DFT results

Crystal & Symmetry & System & Theory & Remark & Workfunction [eV] & experimental value \\
\hline
tetragonal CaNi2Si2 & I4/mmm & (100) face, 8.0 Å film & DFT-PBE & - & 4.09 & - \\
rhombohedral ScTe2Sb3Se & R3m & (11-20) face, 10.4 Å film & DFT-PBEsol & - & 4.19 & - \\
TiAg & P4/nmm & (100) surface, 7.1 Å film & DFT-PBE & - & 3.63 & - \\
Hf2ZrC3 & Immm & (001) surface, 9.9 Å film & DFT-PBE & - & 3.53 & - \\
RuCo4 & C2/m & (001) surface, 15.8 Å film & DFT-PBEsol & - & 4.40 & - \\
rock-salt ScN & - & (001) face, 13.4 Å film & PW91 & - & 3.55 & - \\
rhombohedral PdAu & R-3m & (11-20) face, 5.6 Å film & DFT-PBE & - & 5.12 & - \\
NbWS4 & Cm & sheet, 1 layer & DFT (LDA) & - & 6.17 & - \\
orthorhombic TiWSi4 & F222 & (110) face, 6.1 Å film & rev-vdW-DF2 & - & 4.51 & - \\
ZrN & - & film, in (10-10) orientation,, about 8 Å thick, with Ta for the outermost Zr & DFT (LDA) & - & 4.06 & - \\
NiCuAl3 & P3m1 & (11-20) surface, 4.1 Å film & DFT (LDA) & - & 4.84 & - \\
orthorhombic WMo2 & Fmmm & (010) face, 4.4 Å film & DFT-PBEsol & - & 4.56 & - \\
eta-AuSn4 & Ccce & (001) face, 6.5 Å film & DFT (r2SCAN) & - & 4.15 & - \\
BiVP2Br2 & Pm & sheet, 1 layer & DFT (LDA) & doubtful & 5.77 & - \\
tetragonal Fe2CoAl & P4/mmm & (110) face, 7.7 Å film & DFT-PBEsol & - & 4.72 & - \\
HfVS4 & - & ultrathin sheet & BLYP & - & 5.63 & - \\
CoNiGe2Si2 & R-3m & (11-20) surface, 7.7 Å film & DFT-PBE & - & 4.84 & - \\
CsCl-type YCu & - & (110) face, 12.1 Å film & DFT (r2SCAN) & - & 3.25 & - \\
tetragonal PtNiSi2 & P4mm & (110) face, 4.6 Å film & DFT-PBEsol & - & 5.01 & - \\
FeCoB2 & Amm2 & (010) surface, 8.6 Å film & DFT-PBE & - & 4.75 & - \\
tetragonal NaBi & P4/mmm & (110) face, 9.6 Å film & DFT-PBEsol & - & 3.08 & - \\
TiPtSe3Te & - & ultrathin sheet & DFT (r2SCAN) & doubtful & 4.51 & - \\
rhombohedral Ag4Al & R-3m & (10-11) face, 7.5 Å film & DFT (r2SCAN) & - & 4.20 & - \\
Au3Zn & Pm-3m & (111) surface, 9.3 Å film & DFT (LDA) & - & 5.33 & - \\
bcc Fe & Im-3m & (111) face, 9.8 Å film & DFT-PBEsol & - & 4.00 & work function 4.81 eV (bcc, single crystal, (111) face, photoemission) \\
WGeSi & Ibam & (100) surface, 12.0 Å film & DFT-PBEsol & - & 4.49 & - \\
MnFePdSi & - & film, in (110) orientation,, about 8 Å thick, with Cu for the outermost Fe & DFT (r2SCAN) & - & 4.64 & - \\
Bi2Sb2SeSTe4 & - & lead atom occupying an antimony lattice site (site 2 of 2) in a sheet, 1 in 4 & DFT-PBEsol & doubtful & 5.83 & - \\
TiSi & - & film, in (100) orientation,, about 11 Å thick, with Ta for the outermost Ti & DFT-PBEsol & - & 3.98 & - \\
Zr3CN & - & film, in (0001) orientation,, about 10 Å thick, with Si for the outermost C & DFT-PBE & - & 5.06 & - \\
RhPtAl2 & P4/mmm & (110) surface, 4.4 Å film & DFT (LDA) & - & 4.97 & - \\
Ni2B & I4/mcm & (101) surface, 4.8 Å film & DFT-PBEsol & - & 5.07 & - \\